DFT results

1. UAuCu4 in F-43m, +1.6% uniaxial strain along [001]: DFT-LDA (remark: not the ground state) density of states N(E) averaged over approximately EF ± 0.2 eV 2.009 states/eV per atom, spin polarization near the Fermi level 84.22 %, highest spin moment of any atom 1.274 μ_B
2. SrCoSn2Ge in I4mm: DFT (r2SCAN) density of states N(E) averaged over approximately EF ± 0.2 eV 0.460 states/eV per atom, Hill shear modulus 32.33 GPa, aggregate Young's modulus Y (VRH) 84.20 GPa, C11 111.5 GPa, C12 47.80 GPa, C13 49.99 GPa
3. Pt5AgSi in P4/mmm: DFT (PBEsol) density of states N(E) averaged over approximately EF ± 0.2 eV 0.749 states/eV per atom, Hill shear modulus 69.50 GPa, aggregate Young's modulus Y (VRH) 189.5 GPa, C11 300.7 GPa, C12 220.5 GPa, C13 184.2 GPa
4. Mg2Sc6O in Fm-3m, under an applied pressure of 3 GPa: DFT (PBEsol) density of states N(E) averaged over approximately EF ± 0.2 eV 1.039 states/eV per atom
5. La2Au6Al in P-3m1, uniaxial [0001] strain of -0.8%: r2SCAN+rVV10+SOC density of states N(E) averaged over approximately EF ± 0.2 eV 0.410 states/eV per atom
6. Co5Ga4Al in P4/mmm, uniaxial [110] strain of -1.5%: DFT (r2SCAN) (remark: doubtful: the average over energy may be far from the value at the Fermi level itself, and can even change the other way) density of states N(E) averaged over approximately EF ± 0.2 eV 0.540 states/eV per atom
7. Ti3Sn in Pm-3m, -1.6% equibiaxial strain in (001): r2SCAN+SOC (remark: doubtful: the average over energy may be far from the value at the Fermi level itself, and can even change the other way) density of states N(E) averaged over approximately EF ± 0.2 eV 1.211 states/eV per atom
8. PbSnCd2Se4 in R3m, lattice parameters set to PbSnZn2Se4 values: DFT-LDA density of states N(E) averaged over approximately EF ± 0.2 eV 0.052 states/eV per atom
9. ZnAs2 in P-3m1: DFT-LDA density of states N(E) averaged over approximately EF ± 0.2 eV 0.346 states/eV per atom, mean Fermi speed 9.567 10⁵ m/s
10. CoAg2AuIn2 in P-4m2, on the lattice of CoPd2AuIn2: hybrid DFT (HSE06) density of states N(E) averaged over approximately EF ± 0.2 eV 0.361 states/eV per atom
11. NbTa4PtAl2 in Pm: mBEEF (remark: doubtful) density of states N(E) averaged over approximately EF ± 0.2 eV 0.557 states/eV per atom
12. FeTi2Si2 in Immm, sheared by +3% between the [001] and [010] axes: DFT (r2SCAN) density of states N(E) averaged over approximately EF ± 0.2 eV 0.686 states/eV per atom, strain-induced change in total energy 5.225 meV atom⁻¹, shear stress τ 4.062 GPa
13. Au4SnSb in P4mm: DFT (r2SCAN) density of states N(E) averaged over approximately EF ± 0.2 eV 0.288 states/eV per atom
14. Zr3Pd2NiAl3 in P-62m: TPSS density of states N(E) averaged over approximately EF ± 0.2 eV 0.492 states/eV per atom
15. Ba2AuAg3Ge4 in P-4m2: DFT-LDA density of states N(E) averaged over approximately EF ± 0.2 eV 0.481 states/eV per atom
16. Hf3SSe3Te2 in Cm, uniaxial [010] strain of -1.5%: DFT-LDA density of states N(E) averaged over approximately EF ± 0.2 eV 0.130 states/eV per atom
17. LaZr2Sn in Cmcm: hybrid DFT (HSE06) density of states N(E) averaged over approximately EF ± 0.2 eV 0.685 states/eV per atom
18. Ta3Ir2PdGaAlIn in Pm, uniaxial [001] strain of +1.5%: DFT-LDA density of states N(E) averaged over approximately EF ± 0.2 eV 0.457 states/eV per atom
19. PtAlIn in P4/nmm, +1.5% uniaxial strain along [100]: r2SCAN-L density of states N(E) averaged over approximately EF ± 0.2 eV 0.392 states/eV per atom, strain-induced change in total energy 1.109 meV atom⁻¹, applied uniaxial stress (σ > 0 for tension) 1.396 GPa
20. CoCu in R-3m, at 10 GPa: r2SCAN-L density of states N(E) averaged over approximately EF ± 0.2 eV 0.686 states/eV per atom, mean Fermi speed 4.347 10⁵ m/s, spin polarization near the Fermi level -55.70 %, highest spin moment of any atom 1.635 μ_B
21. NbCu7 in Fm-3m, +0.8% equibiaxial strain in (001): DFT (PBEsol) (remark: doubtful: a missing or small moment may come from starting with too little spin, or none) density of states N(E) averaged over approximately EF ± 0.2 eV 1.016 states/eV per atom, highest spin moment of any atom 0.000 μ_B
22. V3Mo2 in R-3m: OFR2 density of states N(E) averaged over approximately EF ± 0.2 eV 0.864 states/eV per atom
23. LiHf2Cl6 in P-31m: DFT (PBEsol) density of states N(E) averaged over approximately EF ± 0.2 eV 0.757 states/eV per atom
24. CaMoN2 in Pmmn: HLE17 density of states N(E) averaged over approximately EF ± 0.2 eV 0.348 states/eV per atom